DFT results

crystal  space group  functional  remark  E$_{f}$ [eV/atom]
LaCuSbCl  R3m  WC  doubtful: it includes the strain energy of another functional's geometry  -0.57
InBSb$_{2}$  R3m  RPBE+D3  -  0.41
YIn3O6  R3  DFT-PBE  -  -2.01
Cu$_{5}$Tl$_{3}$O$_{4}$  C2  PBEsol+D3(BJ)  doubtful: it includes the strain energy of another functional's geometry  -0.31